Simulation summary

Q: What does transition-state theory on rev-vdW-DF2//r2SCAN+rVV10 give for the etch step (*Si)SiH(OH)2 + HF(g) → *SiH + SiHF(OH)2(g) (HF breaking the last Si-Si back bond) on Si(111):H (1 H per top Si) (simulation cell of 1.15 nm²) (remark: r2SCAN+rVV10 missed its lab check on barriers)?
A: The log₁₀ of the barrier-crossing rate (s⁻¹ per free site) from the gas phase at 25 °C and 1 Torr is -13.8, the log₁₀ of the barrier-crossing rate (s⁻¹ per free site) from the gas phase at 250 °C and 1 Torr is -6.9, the log₁₀ of the barrier-crossing rate (s⁻¹ per free site) from the gas phase at 600 °C and 1 Torr is -3.2, the decadic logarithm of the barrier-crossing rate constant in s⁻¹ from the adsorbed state at 25 °C is -10.2, the decadic logarithm of the barrier-crossing rate constant in s⁻¹ from the adsorbed state at 250 °C is -0.6 and the decadic logarithm of the barrier-crossing rate constant in s⁻¹ from the adsorbed state at 600 °C is 4.6.

Task: estimate the transition-state theory on ωB97M-V//r2SCAN+rVV10 with a CCSD(T) cluster correction result for the reaction O-SiH2(NHtBu)* + NH3 → O-SiH2(NH2)* + tBuNH2 (co-reactant's ligand exchange; following O-H* + SiH2(NHtBu)2 → O-SiH2(NHtBu)* + tBuNH2; the grafted Si is bonded to one O of the surface) on low-cristobalite SiO₂(101) with 4.9 single silanol groups per square nanometre (A = 1.63 nm² per surface cell) (remark: r2SCAN+rVV10 missed its lab check on barriers; a higher saddle may lie on the way; a lower path may exist; the products lie above the transition state).
Answer: log10 r (r in s⁻¹ per free site), from the gas phase at 1 Torr and 100 °C -4.5, log10 r (r in s⁻¹ per free site), from the gas phase at 1 Torr and 200 °C -3.3, log10 r (r in s⁻¹ per free site), from the gas phase at 1 Torr and 300 °C -2.6, log10 r (r in s⁻¹ per free site), from the gas phase at 1 Torr and 400 °C -2.0, log k (base 10, s⁻¹) referenced to the adsorbed state, T = 100 °C -1.2 and log k (base 10, s⁻¹) referenced to the adsorbed state, T = 200 °C 1.5

Q: What does transition-state theory on RPBE//r2SCAN+rVV10 give for the etch step (*Ge)2(*SiH)GeH + HCl(g) → (*Ge)2GeHCl + *SiH2 (HCl breaking the Ge-Si dimer bond) on (100)-(2×1) Si₀.₅Ge₀.₅ with one H on each dimer atom (surface area of 1.22 nm² per cell) (remark: r2SCAN+rVV10 missed its lab check on barriers; one random arrangement of the alloy)?
A: The log10 r (r in s⁻¹ per free site) from the gas phase at 1 Torr, 25 °C is -22.2, the log10 r (r in s⁻¹ per free site) from the gas phase at 1 Torr, 250 °C is -11.3 and the log10 r (r in s⁻¹ per free site) from the gas phase at 1 Torr, 600 °C is -5.4.